Simulation summary

MnNiAs2S6 [C2]
functional: LDA
largest spin moment on one atom: 1.337 μB

Mn₃Ge [Pm3̄m, no. 221]
functional: LDA (VWN)
net moment: 1.3 μB per atom
experiment: Mn3Ge (D0_22, I4/mmm): saturation moment per atom = 0.23 μB (298 K, composition Mn3.4Ge)